First-principles data

C2N2Se3 (Pnma, #62) | HSE06+D3(BJ) | effective mass of electrons: 0.70 m0
Al2STe2 (Imm2, #44) | WC | effective mass of electrons: 0.38 m0
C6H4BCl3N2Se (C2/m, #12), at 3 GPa | r2SCAN+D3(BJ) | effective mass of electrons: 2.44 m0
InAl2P2Sb (Cm, #8) | hybrid DFT (HSE06) (remark: doubtful) | effective mass of electrons: 0.34 m0
CdZnGeSe4 (I-4), -1.5% biaxial strain in the (001) plane | TASK | effective mass of electrons: 0.25 m0
CsSrCO3F (P-6m2, #187), -1% biaxial strain in the (11-20) plane | hybrid DFT (HSE06) | effective mass of electrons: 0.52 m0
Zn3STe2 (P3m1), +1% uniaxial strain along [1-100] | PBEsol+D3 | effective mass of electrons: 0.12 m0
C6H12N2PdS4 (P-1, #2) | r2SCAN+D3(BJ) (remark: doubtful) | effective mass of electrons: 4.93 m0
TlAgMnSnCl6 (R3, #146) | DFT (r2SCAN) | effective mass of electrons: 0.95 m0
Ga4PAsSb2 (I-42m) | DFT (r2SCAN) | effective mass of electrons: 0.05 m0
Cd3HgZn4Se8 (R3m, #160) | DFT (r2SCAN) | effective mass of electrons: 0.08 m0
HgGe2O5 (P-1, #2) | DFT (PBEsol) | effective mass of electrons: 0.24 m0
CsLiTeBr4Cl2 (C2, #5), at 4 GPa | optB88-vdW | effective mass of electrons: 0.88 m0
andalusite (Al2SiO5) | DFT (r2SCAN) | effective mass of electrons: 0.46 m0
C2Cl4N3P (Cmcm, #63), -1% uniaxial strain along [001] | HSE06+D3 (remark: doubtful) | effective mass of electrons: 4.30 m0
In3ScO6 (R-3, #148), on the lattice of Y3ScO6 | DFT (PBEsol) | effective mass of electrons: 0.22 m0
Sr2ScNbO6 (P4/mcc, #124) | vdW-DF2 (remark: doubtful) | effective mass of electrons: 0.90 m0
Rb2SrSn2Se4 (C2/m, #12) | DFT (PBEsol) | effective mass of electrons: 0.29 m0
C8H6BrN3O2 (P-1, #2), -1.2% biaxial strain in the (001) plane | r2SCAN+D3(BJ) (remark: doubtful) | effective mass of electrons: 3.98 m0
ScInTa2O8 (P2) | DFT (r2SCAN) | effective mass of electrons: 1.39 m0
C10H6B2F4N4 (C2/m, #12) | rVV10 | effective mass of electrons: 3.50 m0
C2F3N (Cmc21), at 3 GPa | r2SCAN+D3(BJ) | effective mass of electrons: 2.08 m0
MnZn3Te2Se2 (Cmm2) | DFT (PBEsol) (remark: not the ground state; doubtful) | effective mass of electrons: 0.88 m0
C7H5Br2NO2 (P-1, #2), at 3 GPa | r2SCAN+D3(BJ)-ATM (remark: doubtful) | effective mass of electrons: 4.93 m0
C3H9ISn (P2_1/m, #11) | rVV10 | effective mass of electrons: 0.75 m0
HfSnS4 (P-3m1) | r2SCAN+D3(BJ) | effective mass of electrons: 0.55 m0
RbPbBr3 (Pnma, #62), on the lattice of CsPbBr3 | DFT (r2SCAN) | effective mass of electrons: 0.66 m0
Cd5Zn2Se7 (R3m, #160) | DFT (r2SCAN) | effective mass of electrons: 0.10 m0
C17H15NO4 (P1), +2% biaxial strain in the (001) plane | rVV10 (remark: doubtful) | effective mass of electrons: 4.93 m0
C16H11BrO (P2_1/c, #14), at 1 GPa | rVV10 (remark: doubtful) | effective mass of electrons: 7.09 m0
Nb2Re2S7Te (Pm, #6), +1.5% uniaxial strain along [010] | HLE17 (remark: doubtful: the gap is so narrow that the bands may be inverted) | effective mass of electrons: 3.83 m0
TiSn3O8 (Immm), +2% biaxial strain in the (001) plane, other dimensions held | DFT (PBEsol) | effective mass of electrons: 0.31 m0